[r2SCAN+rVV10] β-Si3N4(0001) surface with 6.0 NH2 groups and 6.0 NH groups per nm², etch step (*N)2SiF2 + H2S(g) → (*N)SiF2(SH) + *NH (H2S breaking the Si-N back bond; once the site has reacted with 1 HF; the site also has a dative bond to *NH2), periodic slab with a lateral area of 1.50 nm² (remark: not checked against measurements; other bonds change too): energy of reaction from isolated reactants to product at the most favorable site sampled = -0.63 eV